First-principles data

monoclinic LaTaO4 (C2/c), element: O, temperature: 1200, vacancies: 2 by PET-MAD, by classical dynamics → log₁₀ Dtr of O (or upper bound) at 1200 K for a vacancy fraction of 2% on its sublattice (universal-potential MD) -6.60 cm²/s, log10 partial ionic conductivity of oxygen at 1200 K with 2% of O sites unoccupied (MD with a universal ML force field, value or upper bound) -1.33 S/cm, activation energy of oxygen self-diffusion with 2% vacancies on the oxygen sublattice from molecular dynamics with a universal machine-learning interatomic potential 0.46 eV